Computed values

Q: What does LAK on r2SCAN geometries give for 4H-SiC (P63mc) doped with 3.8×10²⁰ cm⁻³ Sb (0.781% of the Si sublattice) (ordered neutral h-site dopants, 4 C neighbors, undoped-host lattice (r2SCAN), site sym. 3m, w/o SOC) (remark: not checked against measurements; another form is close in energy, and other methods may prefer it)?
A: The shift of the valence band edge on doping (aligned at the host's cores) is -0.015 eV, the spectral weight kept by the valence band edge is 100 %, the share of the valence band edge on Sb is 0.2 %, the shift of the conduction band edge on doping (aligned at the host's cores) is -0.049 eV, the spectral weight kept by the conduction band edge is 95 % and the share of the conduction band edge on Sb is 4.5 %.

Task: estimate the HSE06 result for interstitial H in amorphous In-Ga-O with an In/Ga atomic ratio of 2/1 (simulation cell of 180 atoms, sample ID 4, Fermi level at the conduction band bottom, energies vs. ½H2) (remark: a learned potential made the glass; not checked against measurements; includes a lasting rearrangement of the glass).
Answer: formation energy at the most stable site (charge -1, as a hydroxyl beside two trapped electrons) 0.22 eV

Task: estimate the r2SCAN + transition-state theory with r2SCAN vibrations result for the V_Al defect in CuAl2 (I4/mcm, no. 140) (remark: this method missed its lab check on diffusion in compounds).
Answer: log10 of the defect's own diffusion coefficient in cm²/s at 300 °C (in the basal plane) -7.3

Q: What does r2SCAN-D4//ωB97X-D3(BJ) give for the gas-phase reaction Si(OCH3)3(CH2CH2CH3) + Si(OH)2(OSiH3)2 → Si(OCH3)2(CH2CH2CH3)(OSi(OH)(OSiH3)2) + CH3OH (second reactant: a molecular model of a geminal silanol; surface modeled: silica) (remark: not checked against measurements)?
A: The reaction enthalpy at 298 K is -33.4 kJ/mol.

Task: estimate the LAK on r2SCAN geometries result for an O atom (bonded to 2 In and 2 Zn; 3.03 Å from the defect) at interstitial H (charge -1; as a hydroxyl; nearest metals Zn at 2.5 Å, Zn at 2.5 Å, In at 2.5 Å, Zn at 2.6 Å and Zn at 2.8 Å) in amorphous In-Zn-O with In:Zn = 1:2 (remark: such values missed their lab check; a learned potential made the glass; metals trap two of the electrons, and in HSE06 such forms are almost never as stable as charge +1).
Answer: quadrupole coupling C_Q of ¹⁷O 2.36 MHz

Q: What does r2SCAN+rVV10 give for the reaction Si-N + NH3 → Si-NH2 + H-N of one molecule with one Si-N bond in a-SiOCN (11 at.% H, Si40O40N18C10H14 supercell) (one scissile bond (1.8 Å, chosen for a low TS), attacked Si center bonded to 1 O, 2 N and 1 C, leaving-group N to 3 Si at 111° and 131° to the scissile bond) (remark: this method missed its lab check on reaction energies; the glass is a bond-switching model)?
A: The free energy of reaction (each gas at 1 bar, 25 °C) is -0.03 eV, the free energy of reaction (each gas at 1 bar, 400 °C) is 0.61 eV and the free energy of reaction (each gas at 1 bar, 900 °C) is 1.43 eV.

Task: estimate the r2SCAN+rVV10 result for the reaction PH3(g) + H* → PH2* + H2(g) (exchange with a surface group; the two bonds swap partners) at a surface Si atom on H-terminated Si(111) (1.15 nm² surface cell) (remark: not checked against measurements).
Answer: adsorption energy before reaction (negative if bound) -0.11 eV, reaction energy (from the separated reactants to the separated products) -0.30 eV, reaction energy (from the separated reactants to the adsorbed products, before desorption) -0.33 eV and desorption energy of the gaseous product 0.02 eV

Task: estimate the DD-PBE0 on HSE06 geometries result for C_N–V_N in wurtzite AlN (P63mc, no. 186) (charge -1, spin 1/2, about Cs symmetry, nucleus: N with 4 Al at 1.87 to 1.89 Å, 4.49 Å from the atom with the most spin).
Answer: isotropic ¹⁴N hyperfine coupling a 25.0 MHz, axial ¹⁴N hyperfine coupling b (A∥ = a + 2b) 2.45 MHz, quadrupole coupling eQVzz/h of ¹⁴N -0.09 MHz and net spin on the atom (in its Voronoi cell) 0.056 electrons

Task: estimate the RPBE on rescaled PBEsol geometries result for an unsupported (11-20) film with a thickness of 0.74 nm, made of Co (P63/mmc, no. 194) (6-layer slab) (remark: not checked against measurements).
Answer: excess energy over the bulk crystal (0 K) 0.403 eV/atom and excess energy per nominal surface area (0 K) 2.19 J/m²

Task: estimate the LAK result for body-centered cubic Nb (remark: not checked against measurements).
Answer: product ρλ of resistivity and mean free path (constant mean free path) 4.02 ×10⁻¹⁶ Ω m²

Task: estimate the PBEsol result for L12 Pt3Zn (Pm-3m, no. 221) (DFT-r2SCAN optimised crystal structure).
Answer: ballistic conductance per area (across the (001) plane) 1.09 ×10¹⁵ S/m², ballistic conductance per area (across the (110) plane) 1.10 ×10¹⁵ S/m² and ballistic conductance per area (across the (111) plane) 1.11 ×10¹⁵ S/m²

Task: estimate the r2SCAN+rVV10 result for a slab model of the antipolar orthorhombic Pbca ZrO2 (010) surface (free-standing, 6 cation layers) (hkl in the 10.1 × 5.3 × 5.1 Å cell setting, 2 H2O/51 Å² adsorbed on each face) (remark: not checked against measurements).
Answer: mean bond length in cation layer 1 (counted from the surface, mean of both faces) 2.126 Å, mean bond length in cation layer 2 (counted from the surface, mean of both faces) 2.145 Å and mean bond length in cation layer 3 (counted from the surface, mean of both faces) 2.149 Å

Q: What does HSE06 (relaxed in HSE06) + transition-state theory with r2SCAN prefactors give for interstitial H in amorphous In-Ga-Zn oxide (In:Ga:Zn = 3:2:1) (174-atom sample no. 3) (remark: a learned potential made the glass; the activation energy is too high, to judge by measurements)?
A: The activation energy of the defect's diffusivity (charge +1, 100 to 400 °C) is 1.51 eV and the log10 of the diffusivity's Arrhenius prefactor in cm²/s (charge +1, 100 to 400 °C) is 0.2.

Task: estimate the RPBE//rev-vdW-DF2 result for AlClI3/CoAl(110) with mixed Al/Co termination (remark: the same calculation in rev-vdW-DF2 missed its lab check; some starts fell apart, so it may be short-lived).
Answer: formation energy (against Al(s), HCl(g), HI(g) and H2(g)) -4.92 eV

Q: What does rev-vdW-DF2//PBE0-D3(BJ) give for the gas-phase reaction Cu(dmap)2 → Cu(CH3N(CH2)CH2CH(CH3)O) + Hdmap (Hdmap: 1-dimethylamino-2-propanol, dmap: 1-dimethylamino-2-propoxide) (remark: the same calculation in ωB97M-V missed its lab check on main-group barriers; the saddle lies below the separated products)?
A: The activation enthalpy at 298 K (one step) is 162.7 kJ/mol.

Task: estimate the r2SCAN+rVV10 result for HfO2 (polar orthorhombic Pca2₁) doped with In on 6.25% of the cation sublattice and charge-balanced by vacancies on 1.56% of O sites ((001) epitaxial film, -2% biaxial strain, alloy modeled by one Hf30In2O63 SQS).
Answer: density 10.556 g/cm³ and effective polar phonon frequency 326 cm-1

Task: estimate the PBE0-D3(BJ) result for the gas-phase reaction GaEt3 + H2S → GaEt2(SH) + C2H6 (remark: not checked against measurements).
Answer: reaction enthalpy at 298 K -127.0 kJ/mol and reaction entropy at 298 K and 1 bar -4 J/(mol K)

Task: estimate the r2SCAN+rVV10 result for the etch step (*Ge)(*GeH)2GeH + NH3(g) → (*Ge)(*GeH)GeH(NH2) + *GeH2 (NH3 breaking the Ge-Ge chain bond) on hydrogen-terminated germanium (110) with one Ge-H bond per top-layer atom (1.36 nm² surface cell) (remark: not checked against measurements).
Answer: adsorption energy before reaction (negative if bound) -0.16 eV and reaction energy (from the separated reactants to the product) 1.20 eV

Q: What does LAK with a full core hole on r2SCAN geometries give for an O atom (of a hydroxyl; neighbours Zn at 1.92 Å (which has 4 O), In at 2.18 Å (5 O); H at 0.990 Å; 0.99 Å from the defect) at interstitial H (charge +1; as a hydroxyl; nearest metals Zn at 2.4 Å, In at 2.5 Å, Ga at 2.5 Å, Ga at 2.5 Å and Zn at 2.6 Å) in amorphous In-Ga-Zn oxide (In:Ga:Zn = 2:1:2) (1 eV broadening, energy scale calibrated to ZnO's measured peak) (remark: such values missed their lab check; a learned potential made the glass)?
A: The onset of the O K-edge absorption (where the cross-section reaches 0.25 Mb) is 533.82 eV, the centroid of the O K-edge absorption (over 528 to 548 eV) is 539.20 eV and the peak energy of the O K-edge absorption (the only peak) is 537.7 eV.

Q: What does PBEsol give for m-phase ZrO2 (P21/c) with a cerium content of 6.25% of all cations (polar-phase (001) in-plane lattice, ε_∥ = -3%, this phase in its lowest-energy epitaxial orientation, single quasirandom Zr30Ce2O64 supercell) (remark: not checked against measurements; the monoclinic phase is strongly distorted)?
A: The energy relative to the polar Pca21 film is -25.0 meV per formula unit.

Task: estimate the r2SCAN result for an In atom (bonded to 6 O at 2.07 to 2.33 Å) in amorphous In-Ga-Zn-O (In:Ga:Zn = 1:1:2) (pristine, quenched model 1) (remark: such values missed their lab check, which had only other elements; a learned potential made the glass).
Answer: quadrupole coupling C_Q of ¹¹⁵In 195 MHz and field-gradient asymmetry η 0.83

Q: What does r2SCAN+rVV10 on r2SCAN geometries give for a single interstitial Na atom in a-Si2N2O (charge: +1, configurational average over supercells) (remark: not checked against measurements; a learned potential made the glass; the guest binds to a flaw of the glass in some cells)?
A: The barrier to migrate 10 Å from its lowest site is 2.46 eV.

Task: estimate the ωB97M-V//r2SCAN+rVV10 result for the reaction imidazole → N2C3H3* + H* (by N-H scission, opening one of the surface's Si-O bonds) on amorphous SiO2 with 4.1 OH/nm² (1.45 nm² supercell) (remark: not checked against measurements; one patch of a glass that a learned potential made; the slab has a lower form).
Answer: reaction energy (from the separated reactants to the adsorbed products) -0.17 eV

Q: What does ωB97M-V//ωB97X-D3(BJ) give for gaseous BCl2I (name: dichloroiodoborane)?
A: The I 5p share of the orbital emptied by vertical ionization is 90 %, the Cl 3p share of the orbital emptied by vertical ionization is 9 % and the root-mean-square radius of the orbital emptied by vertical ionization is 1.7 Å.